DFT results

HSE06 with spin–orbit coupling gives Al0.75Ga0.25N/In0.0625Ga0.9375N on GaN(0001) (remark: this method failed a lab check: barrier for holes) a ΔE_v (Al0.75Ga0.25N relative to In0.0625Ga0.9375N) of -0.506 eV.
r2SCAN+rVV10 predicts that Ir(001) on MoB2(10−14) (rhombohedral MoB2 structure) has an interfacial cleavage energy of 5.01 J/m², a work of adhesion (lesser of the work of separation and twice the metal surface energy) of 5.01 J/m², a Young's contact angle of 66 ° and a metal–substrate distance of 1.67 Å.
r2SCAN+rVV10 with HSE06 band edges gives the 2D heterostructure WSeS/PtSe2 a ΔE_c (WSeS relative to PtSe2) of 0.111 eV.
r2SCAN gives crystalline TiVN2/a-HfO2, with 4.5 interfacial O atoms per nm² (remark: a learned potential made the glass; this method failed its lab check) a gate electrode EWF of 5.364 eV.